DFT results

At the r2SCAN meta-GGA level, ZrTiGe (P4/nmm) (no spin) shows a formation energy per atom of -0.81 eV/atom.
According to r2SCAN meta-GGA, a (10-10)-oriented MAX-phase Cr<sub>2</sub>AlC surface has a surface energy per unit area of 1.99 J/m^2.
According to r2SCAN+rVV10, MgHgZn<sub>2</sub>Se<sub>4</sub> (I-4) has a bulk modulus B<sub>0</sub> of 59 GPa.
At the HSE06 hybrid DFT level, Mg<sub>3</sub>InN (Pm-3m) shows a volume of 16.6 Å³ per atom.
According to DFT (PBEsol), macedonite (PbTiO<sub>3</sub>) has a calculated lowest direct bandgap of 2.37 eV.
At the r2SCAN meta-GGA level, LiHgAsO<sub>4</sub> (Pnma) shows a m*<sub>DOS</sub>,e of 0.33 m_e, a DOS effective mass m<sub>d</sub>* for holes of 3.34 m_e, a minimum interband spacing to the next-higher band over near-edge electron states of 1.45 eV, a minimum directional electron effective mass of 0.31 m_e, a largest principal value of the conduction-band effective mass tensor of 0.41 m_e and an abs(E<sub>c</sub>↑ − E<sub>c</sub>↓) of 0.00 eV.
According to r2SCAN meta-GGA, a (1 1 3)-oriented HfZr<sub>4</sub>C<sub>4</sub> surface (P-1) has a surface energy per unit area of 1.88 J/m^2.
At the derived from HSE06, and from the study of self-trapping (r2SCAN+rVV10, with the carrier's self-interaction removed), with any spin-orbit correction level, podlesnoite (BaCa<sub>2</sub>(CO<sub>3</sub>)<sub>2</sub>F<sub>2</sub>) shows a calculated separation of the self-trapped hole level from the CBM (any SOC correction included in the gap) of 4.56 eV.
At the HSE06 hybrid DFT level, Ga(NH<sub>3</sub>)<sub>3</sub>F<sub>3</sub> (P2<sub>1</sub>/c) shows a calculated band gap E<sub>g</sub> of 7.02 eV.
According to the RPA on formation and cohesion (on r2SCAN's orbitals), Co<sub>3</sub>InSn<sub>2</sub> (P6/mmm) has a cohesive energy E<sub>coh</sub> from ACFDT-RPA of 3.64 eV/atom.
According to HSE06 hybrid DFT, Tl<sub>2</sub>CdBr<sub>2</sub>Cl<sub>2</sub> (I4/mmm) has a calculated lowest direct bandgap of 3.85 eV.
At the HSE06 hybrid DFT level, La<sub>2</sub>Sn<sub>2</sub>O<sub>7</sub> (P-1) shows a calculated band gap E<sub>g</sub> of 3.92 eV. Experimentally, La2Sn2O7 (cubic, Fd-3m) has an optical gap of 3.93 eV (hydrothermal powder, 13 nm crystallites, from absorption edge, UV-vis diffuse reflectance).
According to HSE06+D3, stannite-type Cu2GeS4Zn has a magnetic moment per atom of 0.00 μB per atom.
According to DFT (PBEsol), scheelite SrWO4 (I41/a) has a bulk modulus B<sub>0</sub> of 71 GPa. In the lab, it shows a bulk modulus of 64 GPa.
At the r2SCAN meta-GGA level, Ta<sub>3</sub>NbW (C2/m) shows a formation energy per atom of -0.04 eV/atom.
According to r2SCAN+rVV10, niccolite (NiAs) has a density of 7.95 g/cm³, an E<sub>compound</sub> − E<sub>competing</sub> phases of 6 meV per atom, a cohesive energy of the solid of 4.30 eV/atom and a N(E<sub>F</sub>) of 0.46 per eV per atom. In the lab, it shows a density of 8 g/cm³ (niccolite).